| crystal | functional | calculated optimally tuned hybrid-functional separation between the lowest direct gap and the fundamental gap [eV] |
|---|---|---|
| CsCl-type TlCl | an optimally tuned hybrid (PBE-based, with a spin-orbit correction) | 0.34 |